## Ir2Ba2SO3 [Pm]
LAK results
remark: doubtful: it includes the strain energy of another functional's geometry
mixing enthalpy with respect to Cmcm BaIrO2 and Cmcm BaIrS2: 75.63 meV atom⁻¹